First-principles data

[PET-MAD-S 1.6+D3(BJ) (machine-learned potential)] Ag2MgSiTe3S [Cm, #8]: bulk modulus = 48 GPa